DFT results

With DFT (r2SCAN), we obtain for the (111) surface of MoNi10B3 (Fm-3m) (no spin) a surface formation energy of 2.26 J/m².

Calculations on BaBeH4 (Pnma) with G0W0 with spin-orbit coupling yield a computed E_g of 5.93 eV.